Calculated properties

compound, space group, case, theory, remark, result
stack of amorphous Al2O3 on monolayer WSe2, -, at interface 1, HISS, one small model of the interface; the same calculation in HSE06 missed its lab check, valence band offset (VBM of monolayer WSe2 less that of amorphous Al2O3) 3.01 eV; conduction band offset (CBM of amorphous Al2O3 less that of monolayer WSe2) 1.68 eV
"1,2,4-triazole adsorbed on bare β-Mo2N(001)", -, "coverage 0.69 per nm², intact", r2SCAN+rVV10, "this method missed its lab check; the surface is metastable, as it has a lower form", adsorption energy (negative if bound) -2.23 eV
amorphous InGaZnO₄ generated with a cooling rate of 270 K/ps, -, "In atom (with a share of the trapped electrons; neighbours O at 2.04, 2.14, 2.32 and 2.46 Å; nearest metal In at 2.84 Å; 3.39 Å from the defect) at interstitial H (charge -1; as a hydroxyl; nearest metals Ga at 2.3 Å, Ga at 2.3 Å, Zn at 2.4 Å, Zn at 2.5 Å and In at 3.2 Å)", r2SCAN meta-GGA, "a learned potential made the glass; metals trap two of the electrons, and in HSE06 such forms are almost never as stable as charge +1; includes a lasting rearrangement of the glass", excess s-electron population in the atomic sphere over that of the same atom in the absence of the defect 0.17
dissociation step *RuH(PF₂)₂(PF₃)₂ → *RuH(PF₂)(PF₃)₂ + *PF₂ on the (0001) facet of Ru, -, -, rev-vdW-DF2, this method missed its lab check; a bond is so stretched that an adsorbate may be little more than its pieces; the saddle has no imaginary mode on a rigid slab; the path may not begin at the reactant's pose, "intrinsic activation energy of the surface step, from the adsorbed reactant 0.15 eV"
CaZn₅, No. 191, -, r2SCAN meta-GGA, not checked against measurements, Sharvin conductance per unit area through the (0001) plane 0.571 ×10¹⁵ S/m²; Sharvin conductance per unit area through the (101̄0) plane 0.560 ×10¹⁵ S/m²; Sharvin conductance per unit area through the (112̄0) plane 0.589 ×10¹⁵ S/m²; Sharvin conductance per unit area through the (101̄1) plane 0.655 ×10¹⁵ S/m²; orientation-averaged ballistic conductance per unit area 0.625 ×10¹⁵ S/m²
polar orthorhombic HfO₂ (space group 29) with cation-site Be at 3.12% and compensating O vacancies on 1.56% of the O sublattice, -, "fully relaxed at zero stress, one Hf₃₁BeO₆₃ special quasirandom structure, uniform switching path that exchanges the polar and spacer layers", r2SCAN+rVV10, -, average displacement of the anions with respect to the cations 0.503 angstrom; path-averaged effective charge of an anion -1.99 e
additional H atom in a-W₂N, -, "in one cell, at the highest saddle of the easiest endless path, with nearby atoms W 1.88, W 1.91, W 2.01, W 2.36 Å away", r2SCAN meta-GGA, a learned potential made the glass, QTAIM charge on H -0.45 e; approximate partial atomic volume of hydrogen 2.1 Å^3; displacement of the most displaced host atom (W) 0.22 angstrom
"clean strained Ge(001)-(2×1), ε∥ = −1.5%", -, "reaction AsH3(g) → AsH2* + H* (dissociative adsorption) at the two atoms of one dimer (bare Ge and bare Ge), A = 2.48 nm² per surface cell", rev-vdW-DF2//r2SCAN+rVV10, r2SCAN+rVV10 missed its lab check on barriers, Ea from the adsorbed state 0.76 eV; apparent activation energy (TS relative to the separated reactants) 0.14 eV; energy barrier of the reverse step 1.51 eV
HBr adsorbed on the bare (111) facet of Ir, -, "coverage 0.98 per nm², reacted: split into Br (on Ir) and H (on Ir), 1 Br-H bond opened", RPBE, the same calculation in r2SCAN+rVV10 missed its lab check; other products may be lower, "reactive chemisorption energy, gas-phase reference (negative = exothermic) -1.13 eV"
β-Ga2O3 (C2/m) with W on 8.33% of the Ga sites (3.2×10²¹ cm⁻³), -, "periodic array of neutral dopants, site beside 6 O, at the undoped r2SCAN lattice, site symmetry m, no spin-orbit coupling", HSE06 on r2SCAN geometries, this method missed its lab check; other states lie between the host-like edges, calculated doping-induced band gap change between the host-like band edges 0.304 eV
RuAl, No. 221, "step running parallel to [011] on Al-terminated (100) terraces, unreconstructed, one layer high, from the vicinal (3 -1 1) surface with terraces 6.3 Å wide, second lowest-energy edge termination in PBEsol at midway chemical potentials, whose least coordinated atom is Al with 4 neighbours, with 1 more Al atom per period than the crystal and its terraces would have", DFT (PBEsol), the same calculation in r2SCAN+rVV10 missed its lab check, E_step per period (μ halfway between the pure-element limits) 1907 meV; E_step per unit length (μ midway between the pure-element limits) 453.0 meV/Å; formation energy per step period at the chemical potential of elemental ruthenium 2522 meV; formation energy per step period at the chemical potential of elemental aluminum 1293 meV
Ru substitutional at the S site of freestanding single-layer 2H-MoS₂, -, -, HSE06 hybrid DFT, such values missed their lab check, (+1/0) donor level above the valence band 0.46 eV; donor ionization energy (+1/0) 1.76 eV; ε(+1/0) vs. vacuum -5.91 eV
dissociation of adsorbed Nb(CH₃NCH₂) into adsorbed Nb and adsorbed CH₃NCH₂ on the Si-terminated NbSi₂(101̄2) surface, -, -, harmonic transition-state theory on r2SCAN+rVV10//rev-vdW-DF2, the same calculation in rev-vdW-DF2 missed its lab check on barriers; the surface itself rearranges, "200 °C forward rate constant, log10(k/s⁻¹) -0.9; 300 °C forward rate constant, log10(k/s⁻¹) 1.3; 400 °C forward rate constant, log10(k/s⁻¹) 2.9; lg(k_rev/s⁻¹) at 300 °C, site-normalised, unit coverages 3.4"
a-Si₃N₄ surface bearing 4.3 NH₂ groups and 4.3 NH groups per nm², -, "reaction [C4H11N]* + MoO2Cl2 → [C4H11N]·MoO2Cl2 at a full inhibitor layer of butylamine (bound by BuNH2 → C4H11N*; 1.7 per nm²), A = 1.16 nm² per cell", optB88-vdW//r2SCAN+rVV10, not checked against measurements; its edge-sharing tetrahedra may be unusually reactive; one patch of a glass that a learned potential made; the slab has a lower form, "reaction energy to the adsorbed products, relative to the separated reactants -1.59 eV; overall reaction energy, separated reactants to separated products -0.18 eV"
EtSH adsorbed on bare Cu(111), -, "coverage 1.14 per nm², intact", r2SCAN+rVV10, -, net Bader charge of the adsorbate 0.08 e; change in surface work function due to the adsorbate -1.08 eV
glassy phosphosilicate network of composition Si₃₂P₄O₇₄ with 0.125 P atoms per Si, -, one Cl2 molecule, r2SCAN+rVV10, not checked against measurements; the glass is a bond-switching model, "ΔE_sol (free gas → lowest-energy site, negative if exothermic, median over 5 cells) -0.44 eV; incorporation energy with zero-point correction at the most stable site (from the free gas, negative if exothermic, median over 5 cells) -0.41 eV"
"(3-aminopropyl)triethoxysilane adsorbed on hydroxylated α-Al2O3(0001), with 15.3 bridging OH per nm²", -, "coverage 0.73 per nm², intact", r2SCAN+rVV10, -, "surface deformation energy 0.10 eV; adsorbate distortion energy 0.14 eV; adsorbate-slab interaction energy, excluding deformation energies -1.65 eV; nonlocal dispersion component of E_ads -0.69 eV"
a-Ga-Zn-O (cation ratio Ga:Zn = 2:1), -, "Zn atom (bonded to 4 O; to 5 O without the defect; 2.90 Å from the defect) at interstitial H (charge -1; as a hydroxyl; nearest metals Ga at 2.4 Å, Ga at 2.4 Å, Ga at 2.5 Å, Ga at 2.5 Å and Ga at 2.6 Å)", LAK on r2SCAN geometries, "such values missed their lab check; a learned potential made the glass; metals trap two of the electrons, and in HSE06 such forms are almost never as stable as charge +1", ⁶⁷Zn NQCC (C_Q) -16.0 MHz
gaseous dicarbonyl(cyclopentadienyl)cobalt (CoCp(CO)2), -, "C atom (bonded to O and Co; one of 2 alike), isolated, in vacuum", HSE06 ΔSCF on r2SCAN+rVV10 geometries, -, "C 1s binding energy (referenced to the vacuum level, calibrated to one measured line) 293.22 eV; C 1s core-level shift with respect to C bound to 4 H atoms in gaseous CH₄ 2.38 eV"
a-InGaZnO (In:Ga:Zn = 5:1:6), -, "H atom (of a hydroxyl; nearest O at 0.998 and 1.63 Å; its O has Zn at 2.15 Å (which has 5 O), Zn at 2.20 Å (5 O), In at 2.25 Å (5 O), In at 2.61 Å (6 O)) at interstitial H (charge -1; as a hydroxyl; nearest metals Zn at 2.3 Å, Zn at 2.3 Å, Zn at 2.5 Å, In at 2.6 Å and Ga at 2.7 Å)", LAK on r2SCAN geometries, "such values missed their lab check, which had only other elements; a learned potential made the glass; it may ionize in a larger cell; metals trap two of the electrons, and in HSE06 such forms are almost never as stable as charge +1; includes a lasting rearrangement of the glass", ²H NMR quadrupolar coupling parameter C_Q 0.197 MHz; quadrupolar asymmetry 0.08
elementary step CNH₂* → NH₂* + C* on Al₃Sc(111) with mixed Al/Sc termination, -, -, RPBE//rev-vdW-DF2, -, "intrinsic activation energy of the surface step, from the adsorbed reactant 1.33 eV"
interstitial O in a non-crystalline In-Ga-Zn mixed oxide (In:Ga:Zn = 1:1:4 by moles of metal), -, "at a site where it rests at charge 0 as a peroxide ion, with O bonded to Zn at 2.00 Å, In at 2.23 Å, and O bonded to Zn at 1.97 Å, Zn at 1.98 Å, Fermi level at the conduction band minimum, against ½O2", r2SCAN meta-GGA, "a learned potential made the glass; not checked against measurements, and a related check on crystals missed; one site in one model", defect formation energy E^f[X^q] for q = 0 0.56 eV
gas-phase reaction Hf(MeCp)2(CH3)2 + Si(O)(OSiH3)2 → Hf(OSi(CH3)(OSiH3)2)(MeCp)2(CH3), -, "second reactant: a molecular model of a silanone, which is an Si=O; surface modeled: silica", PW6B95-D3(BJ)//ωB97X-D3(BJ), not checked against measurements, ΔrH(298 K) -403.3 kJ/mol
reaction Mo(CH2CHCH2)Cp(CO)2* → Mo(cyclo[CCHCHCHCH])(CH2CHCH2)(CO)2* + H* on Mo(110) precovered with 2.9 CH2CHCH2 per nm², -, in-plane cell area 1.75 nm², harmonic transition-state theory on rev-vdW-DF2, "this method missed its lab check on clean surfaces' barriers; the layer rearranges into a higher form than its reference, and a lower one may exist; an adsorbed state may be short-lived; the search may have missed a lower arrangement of the layer; may be too fast, as any rise to the separated fragments isn't counted", "200 °C forward rate constant, log10(k/s⁻¹) 2.6; 300 °C forward rate constant, log10(k/s⁻¹) 4.3; 400 °C forward rate constant, log10(k/s⁻¹) 5.4"
Nb, No. 229, "freestanding 2.35-nm-thick (110)-oriented thin film, thickness of 10 atomic planes", RPBE on rescaled r2SCAN geometries, this method missed its lab check on elements' work functions, electron work function 4.36 eV
BaRhIn₂, No. 63, "r²SCAN meta-GGA geometry, axes labelled b, c, a from longest to shortest", LAK + Boltzmann transport with a constant relaxation time, the same calculation in r2SCAN missed its lab check on Hall coefficients for a constant mean free path, "295 K ordinary Hall coeff. (low field, B along a, − for electrons, + for holes) -2.09 ×10⁻¹⁰ m³/C; ordinary Hall coefficient for B ∥ b and ωcτ ≪ 1 at 295 K (RH < 0 for electrons) 5.07 ×10⁻¹⁰ m³/C; weak-field ordinary Hall constant at 295 K for a c-axis field (positive if hole-like) 2.42 ×10⁻¹⁰ m³/C; ordinary Hall effect (OHE) coefficient averaged over orientations at 295 K (weak field, negative for electrons) 1.80 ×10⁻¹⁰ m³/C"
HF₂⁻-mediated Si–N bond scission in the SiCN model cluster Si(OH)₃-N(CH₃)₂ in water, -, "plus 3 explicit H2O, etchant conc. 1 M, proceeding associatively", ωB97M-V/C-PCM//B3LYP-D4, this method missed its lab check; the change with temperature is unreliable; ωB97M-V's Si-N barriers are far below those from measured etch rates, per-bond log10 TST rate (rate in s⁻¹) for 1 M etchant at T = 80 °C 7.9
"AlN in the flat-layer P6_3/mmc-type hexagonal structure (planarity imposed), with Ca on 12.5% and Ti on 12.5% of cation sites", -, "zero external stress, random alloy modelled by one Al₃₆Ca₆Ti₆N₄₈ SQS", r2SCAN+rVV10, -, average effective coordination number of Al 4.4; average bond distance of Al to its bonded neighbors 1.958 angstrom; average effective coordination number of Ti 4.6; average bond distance of Ti to its bonded neighbors 1.992 angstrom; average effective coordination number of Ca 4.9; average bond distance of Ca to its bonded neighbors 2.234 angstrom
a-SiO₂ (4.1 OH/nm²), -, "reaction [C4H12NSi]* + Ru(chd)(CO)3 → [C4H12NSi]Ru(chd)(CO)2* + CO (Ru(chd)(CO)3 = tricarbonyl(1,3-cyclohexadiene)ruthenium) at a full inhibitor layer of bis(dimethylamino)dimethylsilane (bound by SiMe2(NMe2)2 + H* → SiC4H12N* + C2H7N; 2.1 per nm²), less one molecule per cell,, 1.45 nm² supercell, gas pressure 10 Pa", transition-state theory on HSE06-D3(BJ)//r2SCAN+rVV10, not checked against measurements; an unconfirmed saddle; one patch of a glass that a learned potential made; the reference layer relaxed to a lower form; the slab has a lower form; with estimated vibrations, "log10(r_net / s⁻¹) per site at 150 °C, competing reactions neglected -16.4; log10(r_net / s⁻¹) per site at 250 °C, competing reactions neglected -13.2; log10(r_net / s⁻¹) per site at 350 °C, competing reactions neglected -11.0"
zinc-blende GaP, -, "Ru-on-Ga substitution (Ru_Ga), net spin moment: 0 μB for charge +1, 1 μB for charge 0", HSE06 hybrid DFT, such values missed their lab check, "spectral width of the emission at T = 0 K (e⁻ capture, initial q = +1) 0.16 eV; photoluminescence linewidth at 0 K for recombination of a valence-band hole with the defect in charge state 0 0.15 eV"
aqueous H₂O + Si(OH)₃(CH(SiH₃)₂) reaction that gives Si(OH)₄ + SiH₃(CH₂SiH₃), -, "pure water as a continuum only, non-dissociated solutes at 1 mol/L", ωB97M-V/SMD//B3LYP-D4, checked against only a few measurements, reaction free energy at 25 °C -91.8 kJ/mol; reaction electronic energy -75.1 kJ/mol
gas-phase dissociative ionization e⁻ + GaH(NMe2) → Ga(NMe2) + H⁺ + 2 e⁻, -, -, r2SCAN-D4//ωB97X-D3(BJ), not checked against measurements, reaction threshold energy from thermochemistry at 0 K 15.06 eV